DFT results

Ca₃SbBr₃ (No. 221), neutral missing bromine atom, relative to the pure elements, supercell of 28 atoms by MACE-MPA-0 (machine-learned potential) → formation energy E_f 4.0 eV
TiNi₆Zn (No. 123) by PBEsol+DMFT → maximum long-time d-shell magnetic moment in the paramagnetic phase 0.157 μB, max. instantaneous d moment 1.617 μB
TaNb₃Cr₃ (No. 183) by GGA-PBEsol → atomic volume 15 Å3/atom
NaZr₂AsTe₂ (No. 166) by GGA-PBEsol → elastic stiffness coefficient c33 82.18 GPa, elastic stiffness coefficient c44 31.14 GPa, Poisson's ratio (Voigt–Reuss–Hill average) 0.269, longitudinal sound velocity vl (polycrystalline) 4.017 km s⁻¹, transverse acoustic velocity vT in polycrystalline form 2.258 km s⁻¹, Debye temperature from elastic constants 257.7 K
Ta2PdAl3 (P63/mmc) by r2SCAN meta-GGA → a 5.174 Å, c 7.962 Å, mass density 9.881 g/cc, mean nearest-neighbour distance 2.627 Å, shortest interatomic distance 2.512 Å
BaCoGa₆ (No. 123), ruthenium incorporated on the cobalt sublattice, 1 in every 4 substituted by GGA-PBEsol → substitution energy E_sub 0.1 eV
In₈TeS₃Se₄ (No. 6), neutral missing indium atom (site 8 of 8), periodic cell with 32 atoms by r2SCAN+D3(BJ) → calculated widest gap in the density of states around EF 1.024 eV, calculated occupied-unoccupied gap 0.000 eV
Sc₂Pt₉Ni (No. 123), gold incorporated on the platinum sublattice (site 1 of 4), 1 in every 18 substituted by r2SCAN meta-GGA (remark: doubtful) → net magnetic moment of the simulation cell (spin only) 3.543 μB, largest single-site spin moment (m_max) 1.028 μB
V₂WRh (No. 123) by HISS+SOC → electronic density of states near the Fermi level (within about 0.2 eV) 0.775 states/eV per atom
stannite Cu2CdSnS4 (I-42m) by HSE06 hybrid DFT → a 5.618 Å, c 10.91 Å; vs experimental value: a = 5.586 Å (tetragonal)
AgAt (F-43m), (110) surface, 9.4 Å film by HLE17 → CBM depth below vacuum 4.8 eV
ZrIrGa5 (P4/mmm), Li substituting for Ga (12-fold site), 1 in 20 by BEEF-vdW → electronic density of states near the Fermi level (within about 0.4 eV) 0.375 states/eV per atom